Simulation summary

1. Pd₅Sb₃ (palladium antimonide) (C2/c), (20-1) surface: DFT-r2SCAN surface energy 0.6 J/m2
2. CaRh₃As₂ (calcium rhodium arsenide) (C2/m), (001) surface: DFT-r2SCAN surface energy 1.4 J/m2
3. Er-Ir-Al compound ErIr₂Al₃ (P6/mmm), (20-21) surface: DFT-r2SCAN surface energy 1.7 J/m2
4. BeRh₂O₄ (beryllium rhodium oxide) (Fd-3m), (111) surface: DFT-r2SCAN surface energy 1.6 J/m2